Relaxed structures from a DFT study of interstitial V at the perfect screw dislocation in Si (Fd-3m)

They can include metastable forms and reference structures, such as a clean host or a free molecule. Learned potentials proposed many of the starting structures, and made any amorphous part.

The defect in the dipole's cell (Si576V, charge +2, net moment 3 μB), relaxed in r2SCAN:
577
Lattice="20.3435 -18.8596 1.9249 19.8426 18.8596 -1.9245 0 0 15.3992" pbc="T T T"
Si 28.893 9.822 -0.953
Si 13.284 8.967 -0.691
Si 26.657 9.089 -0.729
Si 13.279 6.611 -0.627
Si 15.503 9.773 -0.552
Si 24.41 13.011 -0.572
Si 17.761 5.878 -0.461
Si 24.44 5.919 -0.538
Si 19.972 9.041 -0.492
Si 22.194 9.844 -0.534
Si 15.504 12.13 -0.52
Si 22.188 12.203 -0.482
Si 19.979 6.685 -0.449
Si 17.722 12.933 -0.444
Si 17.791 3.524 -0.321
Si 17.701 15.287 -0.312
Si 19.911 16.103 -0.29
Si 13.568 -0.452 0.048
Si 15.732 0.365 -0.029
Si 39.06 0.385 0.01
Si 19.849 18.455 -0.044
Si 5.595 0.44 0.081
Si 28.807 0.557 0.347
Si 24.645 -3.507 0.399
Si 13.503 -2.811 0.359
Si 5.487 2.784 0.358
Si 34.546 3.481 0.394
Si 26.88 -2.715 0.535
Si 32.325 2.668 0.525
Si 11.318 -3.7 0.643
Si 7.72 3.506 0.608
Si 11.308 -6.018 0.719
Si 7.712 5.881 0.703
Si 29.146 -6.678 0.838
Si 30.023 6.682 0.853
Si 30.025 9.04 0.925
Si 9.056 -6.679 1.045
Si 9.927 6.649 1.049
Si 9.927 9.013 0.969
Si 31.356 -5.895 1.176
Si 27.772 6.014 1.173
Si 12.16 9.764 1.187
Si 25.544 9.855 1.244
Si 31.351 -3.513 1.27
Si 12.205 2.678 1.349
Si 27.737 3.693 1.282
Si 14.409 5.847 1.346
Si 25.545 12.219 1.303
Si 6.762 -2.664 1.38
Si 16.631 6.647 1.439
Si 23.323 6.7 1.402
Si 16.625 9.003 1.389
Si 23.32 9.061 1.37
Si 18.845 9.807 1.433
Si 14.379 12.914 1.391
Si 4.543 -3.486 1.502
Si 33.583 -2.798 1.527
Si 25.561 2.793 1.539
Si 14.425 3.488 1.492
Si 21.102 5.904 1.481
Si 18.837 12.162 1.476
Si 21.055 12.967 1.466
Si 10.285 -0.549 1.603
Si 18.916 2.735 1.636
Si 21.128 3.549 1.616
Si 21.027 15.321 1.607
Si 33.471 -0.454 1.813
Si 25.504 0.439 1.813
Si 23.339 -0.39 1.909
Si 2.196 0.415 1.908
Si 12.405 0.354 1.883
Si 18.982 0.386 1.905
Si 35.699 0.364 1.91
Si 16.777 -0.432 1.954
Si 6.674 -0.339 2.029
Si 19.162 -16.123 2.182
Si 21.373 -15.307 2.203
Si 21.274 -3.544 2.207
Si 16.829 -2.784 2.186
Si 21.35 -12.953 2.333
Si 19.088 -6.701 2.337
Si 21.307 -5.897 2.348
Si 14.617 -3.588 2.29
Si 23.486 -2.73 2.255
Si 35.664 2.705 2.27
Si 4.363 3.572 2.284
Si 16.89 -12.216 2.374
Si 23.568 -12.151 2.408
Si 16.879 -9.859 2.424
Si 23.566 -9.793 2.44
Si 19.1 -9.057 2.381
Si 14.633 -5.942 2.42
Si 14.667 -13.017 2.467
Si 25.79 -6.634 2.514
Si 10.154 -2.772 2.511
Si 12.418 -9.085 2.624
Si 25.786 -8.989 2.577
Si 12.417 -6.737 2.631
Si 28.047 -3.506 2.586
Si 31.165 3.496 2.567
Si 28.027 -5.874 2.7
Si 8.815 2.867 2.655
Si 31.16 5.859 2.702
Si 8.709 0.561 2.932
Si 28.779 0.584 2.887
Si 28.894 9.835 2.904
Si 7.934 -5.864 3.037
Si 11.06 5.848 3.042
Si 32.507 -6.742 3.102
Si 28.92 2.889 3.111
Si 26.665 9.079 3.145
Si 7.946 -3.495 3.155
Si 30.248 -2.773 3.223
Si 11.063 3.482 3.182
Si 13.283 6.638 3.229
Si 26.66 6.721 3.159
Si 13.276 9.001 3.164
Si 24.439 5.934 3.327
Si 15.503 9.782 3.298
Si 22.192 9.835 3.311
Si 15.495 12.139 3.33
Si 24.408 12.998 3.267
Si 34.711 -3.59 3.447
Si 17.756 5.87 3.386
Si 19.976 6.677 3.396
Si 19.97 9.033 3.354
Si 22.188 12.193 3.362
Si 17.714 12.941 3.408
Si 3.393 -2.72 3.485
Si 15.565 2.699 3.473
Si 17.782 3.514 3.524
Si 24.449 3.581 3.461
Si 17.69 15.296 3.543
Si 36.924 -2.785 3.552
Si 22.241 2.767 3.563
Si 19.902 16.106 3.566
Si 26.748 -0.357 3.703
Si 3.239 -0.38 3.823
Si 36.873 -0.433 3.785
Si 15.605 0.357 3.83
Si 22.291 0.418 3.823
Si 39.08 0.384 3.836
Si 19.826 18.455 3.833
Si 13.38 -0.459 3.93
Si 20.101 -0.406 3.852
Si 5.405 0.435 3.9
Si 32.501 0.361 3.861
Si 22.496 -16.096 4.101
Si 18.039 -15.344 4.141
Si 17.949 -3.57 4.124
Si 20.16 -2.756 4.102
Si 30.388 -0.557 4.138
Si 24.631 -3.495 4.24
Si 13.489 -2.802 4.208
Si 5.474 2.793 4.21
Si 18.011 -12.988 4.278
Si 24.689 -12.934 4.335
Si 20.231 -12.181 4.268
Si 20.222 -9.824 4.308
Si 22.444 -9.022 4.35
Si 15.755 -6.725 4.332
Si 22.436 -6.663 4.298
Si 17.974 -5.925 4.256
Si 34.527 3.492 4.255
Si 13.547 -12.235 4.437
Si 15.761 -9.081 4.365
Si 24.659 -5.858 4.393
Si 26.851 -2.678 4.357
Si 32.306 2.683 4.396
Si 26.911 -12.154 4.505
Si 13.543 -9.883 4.502
Si 26.911 -9.8 4.518
Si 11.257 -3.524 4.458
Si 7.659 3.683 4.494
Si 11.267 -5.898 4.555
Si 7.671 6.001 4.568
Si 29.149 -6.692 4.691
Si 30.023 6.661 4.692
Si 29.14 -9.05 4.764
Si 9.931 9.021 4.82
Si 30.023 9.024 4.767
Si 9.051 -6.662 4.904
Si 9.923 6.663 4.894
Si 31.398 -6.024 5.016
Si 27.805 5.904 5.039
Si 31.415 -3.706 5.091
Si 27.802 3.535 5.147
Si 12.157 9.777 5.068
Si 25.532 9.87 5.091
Si 6.772 -2.696 5.2
Si 12.216 2.649 5.226
Si 14.409 5.834 5.192
Si 16.626 9.001 5.237
Si 23.313 9.068 5.224
Si 25.532 12.225 5.156
Si 4.55 -3.504 5.34
Si 14.435 3.471 5.346
Si 21.096 5.908 5.331
Si 16.631 6.642 5.289
Si 23.312 6.712 5.255
Si 18.849 9.805 5.28
Si 18.842 12.162 5.321
Si 14.38 12.912 5.254
Si 21.063 12.968 5.312
Si 33.597 -2.813 5.379
Si 25.58 2.787 5.38
Si 8.69 0.531 5.452
Si 18.906 2.736 5.484
Si 21.116 3.554 5.463
Si 21.039 15.326 5.451
Si 25.662 0.442 5.642
Si 33.666 -0.456 5.692
Si 6.571 -0.373 5.733
Si 18.972 0.385 5.727
Si 16.78 -0.435 5.756
Si 23.447 -0.381 5.755
Si 2.192 0.412 5.808
Si 35.829 0.361 5.771
Si 12.301 0.324 5.876
Si 19.169 -16.127 6.027
Si 21.38 -15.316 6.048
Si 16.824 -2.784 6.024
Si 14.613 -3.593 6.134
Si 21.283 -3.536 6.06
Si 23.498 -2.722 6.109
Si 35.681 2.701 6.108
Si 4.359 3.57 6.14
Si 21.355 -12.961 6.181
Si 16.888 -12.211 6.227
Si 19.101 -9.052 6.233
Si 19.091 -6.696 6.191
Si 21.311 -5.892 6.199
Si 14.666 -13.012 6.326
Si 23.574 -12.159 6.257
Si 16.879 -9.854 6.276
Si 23.565 -9.803 6.288
Si 14.632 -5.947 6.26
Si 12.411 -9.085 6.445
Si 25.792 -9.023 6.419
Si 12.409 -6.728 6.432
Si 25.784 -6.661 6.355
Si 28.008 -3.511 6.399
Si 8.823 2.753 6.361
Si 31.133 3.49 6.438
Si 28.008 -5.878 6.541
Si 10.163 -2.882 6.505
Si 31.141 5.858 6.555
Si 30.37 -0.586 6.655
Si 28.892 9.819 6.746
Si 10.267 -0.577 6.781
Si 7.918 -5.86 6.896
Si 30.251 -2.891 6.928
Si 11.043 5.844 6.884
Si 32.502 -6.727 7.005
Si 7.915 -3.495 7.035
Si 11.031 3.477 7.004
Si 26.652 6.726 6.967
Si 13.284 8.967 7.009
Si 26.659 9.077 6.973
Si 28.923 2.781 7.085
Si 13.279 6.611 7.073
Si 15.504 9.772 7.147
Si 24.411 13.009 7.126
Si 17.763 5.877 7.239
Si 24.438 5.931 7.167
Si 19.981 6.684 7.25
Si 19.973 9.04 7.208
Si 22.195 9.843 7.166
Si 15.504 12.13 7.18
Si 22.189 12.202 7.217
Si 34.705 -3.594 7.306
Si 3.413 -2.721 7.326
Si 15.583 2.707 7.333
Si 24.444 3.578 7.291
Si 17.722 12.932 7.256
Si 36.915 -2.785 7.416
Si 22.236 2.766 7.403
Si 17.794 3.524 7.381
Si 17.7 15.286 7.388
Si 19.911 16.102 7.41
Si 32.395 0.321 7.565
Si 22.283 0.414 7.633
Si 13.57 -0.452 7.747
Si 3.37 -0.378 7.681
Si 20.077 -0.407 7.685
Si 26.649 -0.393 7.679
Si 36.865 -0.436 7.688
Si 15.735 0.365 7.669
Si 39.057 0.384 7.714
Si 19.849 18.454 7.657
Si 5.595 0.44 7.78
Si 20.15 -2.757 7.947
Si 28.754 0.546 7.906
Si 22.49 -16.094 7.962
Si 18.047 -15.339 7.985
Si 17.938 -3.566 7.971
Si 18.016 -12.986 8.124
Si 20.234 -12.182 8.113
Si 22.433 -6.67 8.146
Si 17.965 -5.922 8.105
Si 24.635 -3.517 8.089
Si 13.504 -2.811 8.058
Si 5.487 2.784 8.058
Si 34.535 3.473 8.09
Si 24.69 -12.934 8.194
Si 20.223 -9.827 8.155
Si 15.754 -9.081 8.215
Si 22.443 -9.026 8.197
Si 15.745 -6.724 8.183
Si 24.656 -5.874 8.238
Si 26.855 -2.712 8.227
Si 32.318 2.644 8.207
Si 13.531 -12.226 8.289
Si 13.526 -9.862 8.349
Si 11.318 -3.7 8.343
Si 7.719 3.506 8.307
Si 26.905 -12.135 8.404
Si 26.908 -9.785 8.394
Si 11.307 -6.019 8.418
Si 7.711 5.881 8.402
Si 29.144 -6.681 8.532
Si 30.019 6.676 8.545
Si 29.144 -9.044 8.615
Si 30.024 9.035 8.622
Si 9.056 -6.682 8.745
Si 9.926 6.648 8.748
Si 9.927 9.012 8.668
Si 31.354 -5.905 8.885
Si 27.772 6.004 8.879
Si 12.16 9.76 8.89
Si 25.544 9.855 8.94
Si 31.346 -3.527 8.976
Si 12.204 2.678 9.048
Si 27.748 3.681 8.971
Si 14.409 5.846 9.045
Si 25.545 12.22 9.003
Si 6.762 -2.664 9.079
Si 16.631 6.646 9.138
Si 23.323 6.707 9.104
Si 16.626 9.002 9.089
Si 23.319 9.066 9.075
Si 18.846 9.806 9.132
Si 14.379 12.911 9.093
Si 4.544 -3.487 9.201
Si 33.577 -2.806 9.234
Si 25.566 2.801 9.218
Si 14.425 3.488 9.191
Si 21.104 5.906 9.183
Si 18.838 12.161 9.176
Si 21.056 12.966 9.166
Si 10.285 -0.548 9.301
Si 18.919 2.736 9.341
Si 21.133 3.551 9.318
Si 21.028 15.32 9.306
Si 33.459 -0.464 9.518
Si 25.489 0.446 9.503
Si 23.331 -0.394 9.616
Si 2.196 0.414 9.608
Si 12.405 0.354 9.581
Si 18.983 0.386 9.601
Si 35.689 0.358 9.619
Si 16.777 -0.432 9.653
Si 6.675 -0.339 9.728
Si 19.16 -16.124 9.881
Si 21.371 -15.309 9.902
Si 21.269 -3.547 9.904
Si 16.829 -2.785 9.884
Si 23.481 -2.736 9.948
Si 21.348 -12.954 10.032
Si 19.085 -6.704 10.036
Si 21.304 -5.901 10.046
Si 14.617 -3.589 9.989
Si 35.662 2.702 9.964
Si 4.363 3.572 9.984
Si 16.886 -12.22 10.072
Si 23.567 -12.154 10.107
Si 16.876 -9.863 10.123
Si 23.563 -9.797 10.138
Si 19.097 -9.06 10.08
Si 14.632 -5.943 10.119
Si 14.662 -13.025 10.162
Si 25.784 -6.64 10.209
Si 10.154 -2.772 10.21
Si 12.417 -9.088 10.322
Si 25.783 -8.994 10.275
Si 12.417 -6.739 10.33
Si 28.027 -3.521 10.269
Si 31.176 3.473 10.258
Si 28.023 -5.887 10.397
Si 28.785 0.531 10.447
Si 8.814 2.867 10.354
Si 31.153 5.846 10.392
Si 8.71 0.561 10.631
Si 28.896 9.837 10.599
Si 7.935 -5.863 10.735
Si 11.059 5.848 10.742
Si 32.508 -6.747 10.807
Si 28.931 2.856 10.815
Si 26.655 6.734 10.845
Si 26.665 9.091 10.847
Si 7.946 -3.495 10.855
Si 30.223 -2.79 10.926
Si 11.062 3.482 10.882
Si 13.283 6.635 10.929
Si 13.277 8.998 10.865
Si 24.441 5.934 11.031
Si 15.504 9.78 10.998
Si 22.191 9.838 11.013
Si 15.498 12.136 11.03
Si 24.408 13.001 10.966
Si 34.713 -3.593 11.148
Si 24.471 3.576 11.146
Si 17.756 5.87 11.087
Si 19.975 6.679 11.096
Si 19.97 9.035 11.055
Si 22.187 12.195 11.064
Si 17.716 12.94 11.108
Si 3.394 -2.719 11.183
Si 15.564 2.699 11.173
Si 17.78 3.514 11.225
Si 17.693 15.295 11.242
Si 36.924 -2.787 11.253
Si 22.253 2.769 11.269
Si 19.904 16.106 11.265
Si 26.728 -0.438 11.36
Si 3.24 -0.379 11.522
Si 36.872 -0.435 11.486
Si 15.603 0.357 11.528
Si 22.275 0.419 11.515
Si 39.08 0.383 11.536
Si 19.83 18.456 11.531
Si 13.378 -0.459 11.629
Si 20.088 -0.409 11.555
Si 5.406 0.435 11.599
Si 32.478 0.363 11.574
Si 22.496 -16.096 11.801
Si 18.036 -15.347 11.839
Si 17.946 -3.573 11.824
Si 20.157 -2.76 11.801
Si 30.342 -0.55 11.809
Si 24.611 -3.516 11.935
Si 13.489 -2.802 11.907
Si 5.474 2.793 11.91
Si 18.009 -12.99 11.976
Si 24.688 -12.935 12.034
Si 20.229 -12.184 11.967
Si 20.219 -9.828 12.007
Si 22.441 -9.028 12.049
Si 15.753 -6.728 12.031
Si 22.429 -6.67 11.996
Si 17.971 -5.928 11.955
Si 34.538 3.492 11.953
Si 13.544 -12.245 12.134
Si 15.758 -9.086 12.064
Si 24.653 -5.874 12.093
Si 26.836 -2.732 12.062
Si 32.318 2.688 12.094
Si 26.911 -12.155 12.205
Si 13.538 -9.889 12.2
Si 26.911 -9.8 12.217
Si 11.257 -3.523 12.157
Si 7.659 3.683 12.194
Si 11.267 -5.897 12.254
Si 7.671 6.002 12.268
Si 29.149 -6.696 12.388
Si 30.041 6.668 12.385
Si 29.141 -9.053 12.463
Si 9.931 9.021 12.52
Si 30.023 9.031 12.465
Si 9.051 -6.66 12.603
Si 9.923 6.663 12.594
Si 31.396 -6.021 12.717
Si 27.81 5.96 12.736
Si 31.412 -3.699 12.789
Si 12.158 9.777 12.767
Si 25.529 9.878 12.791
Si 6.772 -2.696 12.899
Si 12.214 2.648 12.926
Si 27.831 3.595 12.861
Si 14.408 5.833 12.892
Si 16.626 9.001 12.937
Si 23.313 9.068 12.925
Si 25.53 12.232 12.856
Si 4.55 -3.502 13.039
Si 14.433 3.471 13.045
Si 21.094 5.909 13.031
Si 16.63 6.642 12.989
Si 23.312 6.709 12.955
Si 18.848 9.806 12.98
Si 18.842 12.163 13.021
Si 14.382 12.912 12.952
Si 21.062 12.97 13.013
Si 33.597 -2.814 13.078
V 28.131 1.004 13.098
Si 25.604 2.771 13.079
Si 8.69 0.531 13.151
Si 18.906 2.737 13.183
Si 21.117 3.555 13.163
Si 21.039 15.327 13.151
Si 25.612 0.394 13.327
Si 33.658 -0.456 13.393
Si 6.571 -0.372 13.433
Si 18.962 0.385 13.427
Si 16.773 -0.435 13.456
Si 23.393 -0.405 13.457
Si 2.195 0.413 13.506
Si 35.825 0.363 13.469
Si 12.3 0.324 13.576
Si 19.169 -16.127 13.725
Si 21.38 -15.316 13.748
Si 16.822 -2.785 13.725
Si 14.612 -3.593 13.833
Si 21.275 -3.54 13.762
Si 23.497 -2.742 13.815
Si 35.685 2.702 13.81
Si 4.359 3.571 13.84
Si 21.355 -12.961 13.88
Si 16.89 -12.211 13.925
Si 19.101 -9.053 13.933
Si 19.089 -6.697 13.891
Si 21.31 -5.895 13.9
Si 14.668 -13.011 14.024
Si 23.574 -12.159 13.957
Si 16.879 -9.854 13.975
Si 23.565 -9.803 13.988
Si 14.632 -5.947 13.96
Si 12.414 -9.084 14.144
Si 25.792 -9.025 14.12
Si 12.409 -6.727 14.131
Si 25.783 -6.663 14.056
Si 28.008 -3.525 14.1
Si 8.823 2.753 14.06
Si 31.178 3.522 14.133
Si 28.011 -5.89 14.242
Si 10.163 -2.882 14.204
Si 31.153 5.884 14.26
Si 30.349 -0.546 14.385
Si 10.266 -0.577 14.481
Si 7.918 -5.859 14.595
Si 30.243 -2.871 14.614
Si 11.043 5.844 14.584
Si 32.503 -6.726 14.703
Si 7.915 -3.494 14.734
Si 11.031 3.477 14.704
Si 26.646 6.74 14.674
Si 28.992 2.828 14.83
Si 34.71 -3.594 15.004
Si 3.413 -2.72 15.025
Si 15.58 2.707 15.032
Si 24.458 3.557 15.004
Si 36.919 -2.784 15.113
Si 22.238 2.764 15.098
Si 22.268 0.415 15.347
Si 32.402 0.351 15.261
Si 3.37 -0.377 15.38
Si 20.065 -0.41 15.382
Si 26.685 -0.392 15.374
Si 36.87 -0.435 15.383
Si 22.491 -16.094 15.662
Si 18.05 -15.338 15.685
Si 17.937 -3.566 15.672
Si 20.148 -2.758 15.65
Si 18.017 -12.984 15.824
Si 20.236 -12.18 15.812
Si 22.438 -6.665 15.848
Si 17.966 -5.922 15.805
Si 24.691 -12.933 15.894
Si 20.225 -9.824 15.855
Si 15.758 -9.077 15.915
Si 22.447 -9.022 15.897
Si 15.746 -6.721 15.883
Si 24.664 -5.868 15.941
Si 13.543 -12.215 15.988
Si 13.53 -9.854 16.05
Si 26.906 -12.134 16.104
Si 26.909 -9.783 16.096
Si 29.145 -9.042 16.316
